Calculated properties

compound, symmetry, system, method, electron band mass [m₀]
NaLaW2O8, I-4, +2% uniaxial strain along [001], PBE, 1.78